DFT results

Compound; Symmetry; Case; Functional; Remark; Result
phenakite-type lithium selenate; -; temperature: 300, mass of: Li, mass: 79.0; Boltzmann equation in r2SCAN, with Li's mass set to 79; -; "mean lattice thermal conductivity at 300 K by the Boltzmann equation in r2SCAN, with one element's mass changed 2.49 W/(m K); lattice thermal conductivity in its best direction at 300 K by the Boltzmann equation in r2SCAN, with one element's mass changed 3.33 W/(m K); lattice thermal conductivity in its worst direction at 300 K by the Boltzmann equation in r2SCAN, with one element's mass changed 2.07 W/(m K); ratio of the best direction's lattice thermal conductivity to the worst's at 300 K by the Boltzmann equation in r2SCAN, with one element's mass changed 1.61; mean lattice thermal conductivity with one isotope of each element at 300 K by the Boltzmann equation in r2SCAN, with one element's mass changed 2.52 W/(m K); mean width of the phonons, as a share of their frequency, at 300 K by the Boltzmann equation in r2SCAN, with one element's mass changed 2.97 %"
Ag2BeSnSe4; I-4; temperature: 300, mass of: Ag, mass: 27.0; Boltzmann equation in r2SCAN, with Ag's mass set to 27; -; "mean lattice thermal conductivity at 300 K by the Boltzmann equation in r2SCAN, with one element's mass changed 1.54 W/(m K); lattice thermal conductivity in its best direction at 300 K by the Boltzmann equation in r2SCAN, with one element's mass changed 1.57 W/(m K); lattice thermal conductivity in its worst direction at 300 K by the Boltzmann equation in r2SCAN, with one element's mass changed 1.47 W/(m K); ratio of the best direction's lattice thermal conductivity to the worst's at 300 K by the Boltzmann equation in r2SCAN, with one element's mass changed 1.07; mean lattice thermal conductivity with one isotope of each element at 300 K by the Boltzmann equation in r2SCAN, with one element's mass changed 1.55 W/(m K); mean width of the phonons, as a share of their frequency, at 300 K by the Boltzmann equation in r2SCAN, with one element's mass changed 4.82 %"
Hg2CdTe3; Cc; temperature: 300, mass of: Cd, mass: 200.6; Boltzmann equation in r2SCAN+rVV10, with Cd's mass set to 200.6; without scattering by electrons; "mean lattice thermal conductivity at 300 K by the Boltzmann equation in r2SCAN, with one element's mass changed 0.66 W/(m K); lattice thermal conductivity in its best direction at 300 K by the Boltzmann equation in r2SCAN, with one element's mass changed 0.69 W/(m K); lattice thermal conductivity in its worst direction at 300 K by the Boltzmann equation in r2SCAN, with one element's mass changed 0.62 W/(m K); ratio of the best direction's lattice thermal conductivity to the worst's at 300 K by the Boltzmann equation in r2SCAN, with one element's mass changed 1.11; mean lattice thermal conductivity with one isotope of each element at 300 K by the Boltzmann equation in r2SCAN, with one element's mass changed 0.67 W/(m K); lattice thermal conductivity along a at 300 K by the Boltzmann equation in r2SCAN, with one element's mass changed 0.68 W/(m K)"
In3GaP4; P-43m; temperature: 300, mass of: P, mass: 74.9; Boltzmann equation in r2SCAN+rVV10, with P's mass set to 74.9; -; "mean lattice thermal conductivity at 300 K by the Boltzmann equation in r2SCAN, with one element's mass changed 23.22 W/(m K); lattice thermal conductivity in its best direction at 300 K by the Boltzmann equation in r2SCAN, with one element's mass changed 23.22 W/(m K); lattice thermal conductivity in its worst direction at 300 K by the Boltzmann equation in r2SCAN, with one element's mass changed 23.22 W/(m K); ratio of the best direction's lattice thermal conductivity to the worst's at 300 K by the Boltzmann equation in r2SCAN, with one element's mass changed 1.00; mean lattice thermal conductivity with one isotope of each element at 300 K by the Boltzmann equation in r2SCAN, with one element's mass changed 23.28 W/(m K); mean width of the phonons, as a share of their frequency, at 300 K by the Boltzmann equation in r2SCAN, with one element's mass changed 0.78 %"